An arsenic substitutional on selenium (next to 4 Ca) in MgCa2BaSe4 (Cmcm) (1 in 16) was studied in DFT (LDA), where its total magnetization of the cell equals 1 μ_B and its largest local magnetic moment (spin contribution) equals 0.647 μ_B.